{"compound": "HfV6P4", "space_group": "P-6m2", "system": "neutral phosphorus vacancy (Vac_P) (9-fold site), 33-atom supercell, elemental reference states", "method": "r²SCAN+SOC", "remark": "doubtful: it includes the strain energy of another functional's geometry", "formation enthalpy [eV]": 3.9}
{"compound": "TiHfZrTaSe8", "space_group": "Cm", "method": "rev-vdW-DF2", "density of states within about 0.4 eV of the Fermi energy [states/eV per atom]": 0.370, "ΔE_mix vs. C2/m TiHf2TaSe8 and C2/m TiZr2TaSe8 [meV/atom]": -0.239}
{"compound": "SrIr5Zn7", "space_group": "C2", "method": "HISS", "density of states within about 0.4 eV of the Fermi energy [states/eV per atom]": 0.331}
{"compound": "MgHfIr2", "space_group": "P4/mmm", "method": "PET-MAD-S 1.6 (machine-learned potential)", "lowest zone-center optical phonon frequency (negative if imaginary) [cm⁻¹]": 116.2}
{"compound": "MnRuBi3P", "space_group": "Pm", "method": "r2SCAN meta-GGA", "remark": "not the ground state", "density of states within about 0.4 eV of the Fermi energy [states/eV per atom]": 0.510, "spin polarization around the Fermi energy [%]": -1.32, "largest atomic spin magnetic moment [μ_B]": 3.882, "ΔE_mix vs. P2/m MnRuP4 and P2/m MnRuBi4 [meV/atom]": 80.57}
{"compound": "Ag9In4", "space_group": "P-43m", "system": "neutral silver-on-indium antisite (Ag_In) (9-fold site), 52-atom host supercell", "method": "r2SCAN meta-GGA", "density of states within about 0.4 eV of the Fermi energy [states/eV per atom]": 0.205}
{"compound": "CuSn4", "space_group": "P4/nbm", "system": "(101) surface, 8.6 Å film", "method": "optB86b-vdW", "workfunction [eV]": 4.2}
{"compound": "TiSnS4", "space_group": "Pnc2", "system": "aluminum substituting for tin (Al_Sn), substitution level 1/4", "method": "DFT-LDA", "density of states within about 0.4 eV of the Fermi energy [states/eV per atom]": 0.382}